interface between Mo3Ti and a-Al2O3 / r2SCAN meta-GGA (remark: a learned potential made the glass) / work function of the separated electrode 3.86 eV / work of separation with slabs frozen at the interface geometry 2.50 J m⁻²
P-3m1 AgScSe2(10-12) on R-3m LaCuO2(01-12) / r2SCAN+rVV10 / work per unit area to separate the interface into two free surfaces 0.987 J m⁻² / shortest film–substrate distance 2.00 Å / potential step due to the interface dipole 1.11 eV
R-3m RbLuSe2(10-14) on P3221 SiO2(10-10) / r2SCAN+rVV10 / shortest film–substrate distance 2.05 Å
MoSSe on WS2 / r2SCAN+rVV10 with HSE06 band edges (remark: this method failed a lab check: barrier for holes) / valence band offset Ev(WS2) − Ev(MoSSe) -0.243 eV